DFT results

We ran DFT (r2SCAN) on monoclinic BaBi2Ga2O7 in C2, no. 5 (evaluated at temperature T = 300 K) and found that its frequency below which heat is carried (50%) is 33 cm-1 and its frequency below which heat is carried (90%) is 125 cm-1.
We ran HSE06+SOC on holes in monoclinic ZnWO4 in P21/c, no. 14 and found that its highest power factor over relaxation time (300 K) is 6.4 ×10¹⁰ W/(m K² s), its highest power factor over relaxation time (600 K) is 21 ×10¹⁰ W/(m K² s) and its highest power factor over relaxation time (900 K) is 37 ×10¹⁰ W/(m K² s).
When tetragonal Nb2Co2GaSb in I-42d, no. 122 (evaluated at temperature T = 600 K) is calculated with DFT (r2SCAN), the median free path (heat carriers) is 25 nm, the median speed (heat carriers) is 3.1 km/s and the median lifetime (heat carriers) is 7.2 ps.
We ran r2SCAN+SOC on holes in YScO3 in P63cm and found that its Seebeck coefficient at 900 K (doping 1e+18 per cm³) is 817 μV/K, its Seebeck coefficient at 900 K (doping 1e+19 per cm³) is 619 μV/K, its Seebeck coefficient at 900 K (doping 1e+20 per cm³) is 421 μV/K and its Seebeck coefficient at 900 K (doping 1e+21 per cm³) is 227 μV/K.